First-principles data

With SevenNet-0 (machine-learned potential), we obtain for Ba₂CaScTi₂O₉ (P-3m1) a G_Hill of 70.86 GPa, a polycrystalline Young's modulus (Hill) of 182.5 GPa, an elastic stiffness constant C11 of 250.2 GPa, an elastic stiffness constant C12 of 94.68 GPa, an elastic stiffness constant C13 of 89.69 GPa and an elastic stiffness constant C33 of 241.3 GPa.
With MACE-MPA-0 (machine-learned potential), we obtain for Ni₇Cu₂ (P-62m) a G_Hill of 64.36 GPa, a polycrystalline Young's modulus (Hill) of 172.1 GPa, an elastic stiffness constant C11 of 292.7 GPa, an elastic stiffness constant C12 of 140.3 GPa, an elastic stiffness constant C13 of 95.23 GPa and an elastic stiffness constant C33 of 333.6 GPa.
With PET-OMat-S+D3(BJ) (machine-learned potential), we obtain for In₂SnSe (I-42d) a G_Hill of 13.45 GPa, a polycrystalline Young's modulus (Hill) of 36.20 GPa, an elastic stiffness constant C11 of 47.20 GPa, an elastic stiffness constant C12 of 34.38 GPa, an elastic stiffness constant C13 of 33.64 GPa and an elastic stiffness constant C33 of 54.02 GPa.
Calculations on Ag₄SiGeTe₆ (Cm) with PET-OMat-S (machine-learned potential) yield a G_Hill of 12.30 GPa, a polycrystalline Young's modulus (Hill) of 33.41 GPa, a maximum zone-centre phonon frequency ω_max of the modelled cell of 330.4 cm^-1, an Ag₂GeTe₃–Ag₂SiTe₃ mixing energy (Imm2 endmembers as reference) of -1.802 meV per atom, a Poisson's ratio (Hill) of 0.358 and a longitudinal wave velocity of the polycrystalline aggregate of 3.142 km s⁻¹.
With r²SCAN, we obtain for MgCd₂HgSe₄ (I-42m) a G_Hill of 15.45 GPa, a polycrystalline Young's modulus (Hill) of 42.10 GPa, an elastic stiffness constant C11 of 62.07 GPa, an elastic stiffness constant C12 of 44.99 GPa, an elastic stiffness constant C13 of 45.21 GPa and an elastic stiffness constant C33 of 63.08 GPa.
Calculations on Mg₂STe (P3m1) with PET-MAD-S 1.6 (machine-learned potential) yield a G_Hill of 18.19 GPa, a polycrystalline Young's modulus (Hill) of 48.02 GPa, an elastic stiffness constant C11 of 70.70 GPa, an elastic stiffness constant C12 of 33.02 GPa, an elastic stiffness constant C13 of 29.67 GPa and an elastic stiffness constant C33 of 74.23 GPa.
With SevenNet-l3i5 (machine-learned potential), we obtain for TaWMo2 (Imm2) a G_Hill of 67.95 GPa, a polycrystalline Young's modulus (Hill) of 188.1 GPa, a Poisson's ratio (Hill) of 0.384, a longitudinal wave velocity of the polycrystalline aggregate of 5.056 km s⁻¹, a polycrystalline transverse sound velocity of 2.196 km s⁻¹ and a Θ_D (elastic) of 290.7 K.
With SevenNet-l3i5 (machine-learned potential), we obtain for RbZn2BO3Cl2 (R32) a G_Hill of 12.89 GPa, a polycrystalline Young's modulus (Hill) of 33.80 GPa, an elastic stiffness constant C11 of 82.26 GPa, an elastic stiffness constant C12 of 33.93 GPa, an elastic stiffness constant C13 of 16.41 GPa and an elastic stiffness constant C33 of 25.38 GPa.
With PET-MAD-S 1.6 (machine-learned potential), we obtain for La₃AlS₆ (R3) a G_Hill of 23.30 GPa, a polycrystalline Young's modulus (Hill) of 62.38 GPa, a maximum zone-centre phonon frequency ω_max of the modelled cell of 345.0 cm^-1, a La₂S₃–Al₂S₃ mixing energy (R-3c endmembers as reference) of 57.91 meV per atom, a Poisson's ratio (Hill) of 0.339 and a longitudinal wave velocity of the polycrystalline aggregate of 4.803 km s⁻¹.
With PET-OMAD-S (machine-learned potential), we obtain for ZrTi₆SnSi₃ (R3m) a G_Hill of 59.38 GPa, a polycrystalline Young's modulus (Hill) of 154.0 GPa, a maximum zone-centre phonon frequency ω_max of the modelled cell of 378.3 cm^-1, a ZrTi₆Sn₄–ZrTi₆Si₄ mixing energy (R-3m endmembers as reference) of 2.595 meV per atom, a Poisson's ratio (Hill) of 0.297 and a longitudinal wave velocity of the polycrystalline aggregate of 6.166 km s⁻¹.
Calculations on MgWSe₄ (P2/c) with PET-OMAD-S (machine-learned potential) yield a G_Hill of 18.06 GPa, a polycrystalline Young's modulus (Hill) of 48.82 GPa, a maximum zone-centre phonon frequency ω_max of the modelled cell of 264.3 cm^-1, a Poisson's ratio (Hill) of 0.351, a longitudinal wave velocity of the polycrystalline aggregate of 3.545 km s⁻¹ and a polycrystalline transverse sound velocity of 1.697 km s⁻¹.
Calculations on CdHg₃STe₃ (Amm2) with r²SCAN yield a G_Hill of 13.25 GPa, a polycrystalline Young's modulus (Hill) of 36.07 GPa, a Poisson's ratio (Hill) of 0.361, a longitudinal wave velocity of the polycrystalline aggregate of 2.924 km s⁻¹, a polycrystalline transverse sound velocity of 1.365 km s⁻¹ and a Θ_D (elastic) of 142.7 K.
Calculations on Ca₄FeMnNiC₅ (Cm) with PET-OMat-S (machine-learned potential) yield a G_Hill of 29.84 GPa, a polycrystalline Young's modulus (Hill) of 78.78 GPa, a maximum zone-centre phonon frequency ω_max of the modelled cell of 1641 cm^-1, a Poisson's ratio (Hill) of 0.320, a longitudinal wave velocity of the polycrystalline aggregate of 5.800 km s⁻¹ and a polycrystalline transverse sound velocity of 2.985 km s⁻¹.
Calculations on Sr₂UNiO₆ (Fm-3m) with r²SCAN yield a G_Hill of 54.72 GPa, a polycrystalline Young's modulus (Hill) of 144.6 GPa, an elastic stiffness constant C11 of 220.7 GPa, an elastic stiffness constant C12 of 92.08 GPa, an elastic stiffness constant C44 of 49.12 GPa and a maximum zone-centre phonon frequency ω_max of the modelled cell of 768.1 cm^-1.
Calculations on HgCd₂SSe₂ (P1) with r²SCAN yield a G_Hill of 15.21 GPa, a polycrystalline Young's modulus (Hill) of 41.70 GPa, a Poisson's ratio (Hill) of 0.371, a longitudinal wave velocity of the polycrystalline aggregate of 3.481 km s⁻¹, a polycrystalline transverse sound velocity of 1.577 km s⁻¹ and a Θ_D (elastic) of 174.7 K.
With PET-OMat-S (machine-learned potential), we obtain for Hf₅Fe₄Pd (P4/mmm) a G_Hill of 63.11 GPa, a polycrystalline Young's modulus (Hill) of 167.0 GPa, an elastic stiffness constant C11 of 265.6 GPa, an elastic stiffness constant C12 of 85.13 GPa, an elastic stiffness constant C13 of 116.8 GPa and an elastic stiffness constant C33 of 249.9 GPa.
With PET-OMat-S (machine-learned potential), we obtain for Co₁₂HfTiSi₈ (P-6m2) a G_Hill of 107.4 GPa, a polycrystalline Young's modulus (Hill) of 274.5 GPa, an elastic stiffness constant C11 of 329.6 GPa, an elastic stiffness constant C12 of 138.1 GPa, an elastic stiffness constant C13 of 146.8 GPa and an elastic stiffness constant C33 of 336.1 GPa.
Calculations on La₆RuTe₅ (C2/m) with PET-OMat-S (machine-learned potential) yield a G_Hill of 23.60 GPa, a polycrystalline Young's modulus (Hill) of 60.39 GPa, a Poisson's ratio (Hill) of 0.280, a longitudinal wave velocity of the polycrystalline aggregate of 3.450 km s⁻¹, a polycrystalline transverse sound velocity of 1.908 km s⁻¹ and a Θ_D (elastic) of 196.2 K.
With SevenNet-0 (machine-learned potential), we obtain for Ti₄InGeC₂ (P-6m2) a G_Hill of 58.74 GPa, a polycrystalline Young's modulus (Hill) of 154.0 GPa, an elastic stiffness constant C11 of 218.6 GPa, an elastic stiffness constant C12 of 104.4 GPa, an elastic stiffness constant C13 of 92.29 GPa and an elastic stiffness constant C33 of 205.8 GPa.
Calculations on LaIr₂SiGe (I2₁2₁2₁) with PET-MAD-S 1.6 (machine-learned potential) yield a G_Hill of 53.08 GPa, a polycrystalline Young's modulus (Hill) of 140.8 GPa, a maximum zone-centre phonon frequency ω_max of the modelled cell of 331.9 cm^-1, a LaIr₂Ge₂–LaIr₂Si₂ mixing energy (P4/nmm endmembers as reference) of -0.360 meV per atom, a Poisson's ratio (Hill) of 0.326 and a longitudinal wave velocity of the polycrystalline aggregate of 4.238 km s⁻¹.
With PET-OMat-S (machine-learned potential), we obtain for Zn3CdHgSeTe4 (Pm) a G_Hill of 17.87 GPa, a polycrystalline Young's modulus (Hill) of 46.61 GPa, a maximum zone-centre phonon frequency ω_max of the modelled cell of 199.1 cm^-1, a Cd₄HgSeTe₄–Zn₄HgSeTe₄ mixing energy (R3m endmembers as reference) of 11.66 meV per atom, a Poisson's ratio (Hill) of 0.304 and a longitudinal wave velocity of the polycrystalline aggregate of 3.287 km s⁻¹.
Calculations on RbKLiAs (P2₁/m) with r²SCAN yield a G_Hill of 8.82 GPa, a polycrystalline Young's modulus (Hill) of 22.59 GPa, a Poisson's ratio (Hill) of 0.281, a longitudinal wave velocity of the polycrystalline aggregate of 3.280 km s⁻¹, a polycrystalline transverse sound velocity of 1.811 km s⁻¹ and a Θ_D (elastic) of 189.5 K.
With SevenNet-0 (machine-learned potential), we obtain for Ta₃Mo₄Cr (P4/mmm) a G_Hill of 39.59 GPa, a polycrystalline Young's modulus (Hill) of 112.2 GPa, an elastic stiffness constant C11 of 286.1 GPa, an elastic stiffness constant C12 of 194.3 GPa, an elastic stiffness constant C13 of 199.0 GPa and an elastic stiffness constant C33 of 260.8 GPa.
With SevenNet-0 (machine-learned potential), we obtain for MgCu₂Zn₃O₆ (P31m) a G_Hill of 24.51 GPa, a polycrystalline Young's modulus (Hill) of 69.11 GPa, an elastic stiffness constant C11 of 162.2 GPa, an elastic stiffness constant C12 of 122.4 GPa, an elastic stiffness constant C13 of 102.4 GPa and an elastic stiffness constant C33 of 172.0 GPa.